Zn impurity at the (11-22) symmetric tilt boundary with [1-100] tilt axis in hexagonal close-packed Ru, on the most open Ru site of the GB, 1 solute/0.95 nm²
functional: r2SCAN
remark: this method missed its lab check
segregation energy from substitutional solution in bulk ruthenium (negative when the solute is bound): -0.36 eV